Simulation summary

| compound | symmetry | case | experimental value | theory | remark | result |
|---|---|---|---|---|---|---|
| bare m-HfO2(001) in a rearranged geometry after 1:2 exchange of oxygen for chlorine at 0.9 O sites/nm² | - | cell area 1.05 nm² | - | rev-vdW-DF2//r2SCAN+rVV10 | - | shift of the vacuum level from the unmodified surface (against the potential deep in the slab) 0.30 eV |
| reaction 3 Al(CH3)3(g) + TiI4(g) → Al3Ti(s) + 5/2 C2H6(g) + 4 CH3I(g) | - | - | - | ωB97M(2) with measured sublimation enthalpies and rev-vdW-DF2's formation energy of the solid | the same calculation in ωB97M-V missed its lab check | reaction enthalpy at 298 K 1.84 eV |
| pristine monoclinic WO3(001) | - | etch step CH3F(g) → CH3 (on 1 O) + F (on 1 W) (CH3F breaking its C-F bond), cell area 1.08 nm² | - | HSE06-D3(BJ)//r2SCAN+rVV10 | not checked against measurements | adsorption energy before reaction (negative if bound) -0.63 eV; reaction energy (from the separated reactants to the product) -0.42 eV |
| wurtzite Al0.67Sc0.33N with Zn on 4.17% of the cation sites and O on 4.17% of the anion sites | - | 0 GPa, Al30Sc16Zn2N46O2 quasirandom supercell, single configuration | - | r2SCAN+rVV10 | - | effective coordination number of Al 4.0; mean bond length of Al 1.904 Å; effective coordination number of Sc 4.0; mean bond length of Sc 2.073 Å; effective coordination number of Zn 3.9; mean bond length of Zn 2.043 Å |
| ceria (CeO2) | - | zinc interstitial defect (Zn_i) | - | DD-RSH-CAM | - | distance from the Zn atom to its nearest neighbour, O (charge +2) 2.02 Å; distance from the Zn atom to its nearest neighbour, O (charge +1) 2.02 Å |
| amorphous In-Ga-Zn oxide (In:Ga:Zn = 4:1:1) | - | O atom (bonded to 2 In and 1 Zn; 2.96 Å from the defect) at an O vacancy (charge 0; the missing O was bonded to 3 In and 1 Zn; nearest metals In at 1.7 Å, In at 2.1 Å, Zn at 2.3 Å, In at 2.4 Å and Zn at 3.3 Å) | - | r²SCAN | such values missed their lab check; a learned potential made the glass; it may ionize in a larger cell | quadrupole coupling C_Q of ¹⁷O 4.36 MHz; field-gradient asymmetry η 0.27 |
| amorphous InGaZnO4 generated with a cooling rate of 270 K/ps | - | O atom (bonded to 1 In, 1 Ga and 1 Zn; 3.79 Å from the defect) at interstitial H (charge +1; as a hydroxyl; nearest metals Zn at 2.5 Å, In at 2.8 Å, In at 2.8 Å, Ga at 3.0 Å and In at 3.1 Å) | - | LAK on r2SCAN geometries | such values missed their lab check; a learned potential made the glass | quadrupole coupling C_Q of ¹⁷O 4.15 MHz |
| diamond cubic silicon | Fd-3m, cubic | substitutional beryllium (Be_Si), total magnetic moment 0 μB for q = 0 and 1 μB for q = -1 | - | DD-r2SCAN | the spin is unsure; depends on the cell's size; such values missed their lab check | emission width at 0 K (electron capture at charge 0) 0.02 eV; emission width at 0 K (hole capture at charge -1) 0.03 eV |
| [CdCl2(OH)(H2O)2]- (solvent: water) | - | trigonal-bipyramidal geometry, singlet state | - | ωB97M-V/SMD//B3LYP-D4 with no outer waters | - | lowest Wiberg bond order from Cd to Cl 0.22; highest Wiberg bond order from Cd to Cl 0.23; Wiberg bond order from Cd to hydroxide 0.22; lowest Wiberg bond order from Cd to water 0.05; highest Wiberg bond order from Cd to water 0.06 |
| van der Waals stack of 5 MoSe2 monolayers arranged as AbA CaC AbA CaC AbA | - | stacking order: bottom → top, anions: uppercase | - | r2SCAN+rVV10 | not checked against measurements | mean electrostatic potential at layer 2's atoms minus layer 1's (from the bottom) 53.9 mV; electron transfer upward from layer 1 to layer 2 -1.58 ×10¹² cm⁻²; mean electrostatic potential at layer 3's atoms minus layer 2's (from the bottom) -45.7 mV; electron transfer upward from layer 2 to layer 3 1.54 ×10¹² cm⁻²; mean electrostatic potential at layer 4's atoms minus layer 3's (from the bottom) 45.7 mV; electron transfer upward from layer 3 to layer 4 -1.54 ×10¹² cm⁻² |
| a-SiO2 (4.1 OH/nm²) | - | reaction [C2H3O2]* + Ru(dmbd)(CO)3 → [C2H3O2]Ru(dmbd)(CO)2* + CO (Ru(dmbd)(CO)3 = tricarbonyl(2,3-dimethylbutadiene)ruthenium) at a full inhibitor layer of acetic acid (bound by AcOH + OH* → C2H3O2* + H2O; 3.4 per nm²), 1.45 nm² supercell, gas pressure 10 Pa | - | transition-state theory on HSE06-D3(BJ)//r2SCAN+rVV10 | not checked against measurements; an unconfirmed saddle; one patch of a glass that a learned potential made; the slab has a lower form; with estimated vibrations | Arrhenius activation energy of the reaction from the adsorbed state (250 °C) 1.76 eV; log10 of the rate constant of the reaction from the adsorbed state in s⁻¹ (250 °C) -2.9; log10 of the reverse rate constant in s⁻¹ (250 °C) 8.3; log10 of the reaction probability per collision (250 °C) -14.8 |
| Ru(0001), with a quarter layer of O in hcp hollows (2×2) | - | reacted InCl3 (split into In (on Ru) and 3 × Cl (on Ru)), coverage 0.99 per nm² | - | r2SCAN on r2SCAN+rVV10 geometries | other products may be lower | work function with the adsorbate 5.47 eV |
| wurtzite Al0.67Sc0.33N with 16.7% B on the cation sublattice | - | (0001) film, +3% biaxial strain, one Al24Sc16B8N48 SQS | - | r2SCAN+rVV10 | not checked against measurements | static permittivity perpendicular to c (at fixed strain) 11.49; static permittivity along c (at fixed strain) 18.56 |
| platinum silicide(100) slab | Pnma, orthorhombic | outer planes as cut: Si/Pt2/Si/Si at depths of 0.0/1.0/2.0/2.8 Å, axes: 5.7 × 3.6 × 6.0 Å | PtSi (Pnma): work function = 5.4 eV (approximate mid-value of reported values) | r2SCAN+rVV10//rev-vdW-DF2 | not checked against measurements | work function 5.13 eV |
| copper | Fm-3m, cubic | dissolved Co | - | PBEsol on r2SCAN geometries | the same calculation in r2SCAN missed its lab check on differences between solutes | equilibrium activation energy of diffusion by vacancies, from its most stable site 2.26 eV |
| gas-phase reaction LaEt3 → LaHEt2 + C2H4 | - | - | - | r2SCAN-D4//PBE0-D3(BJ) | not checked against measurements; the saddle lies below the separated products | activation enthalpy at 298 K (one step) 83.9 kJ/mol |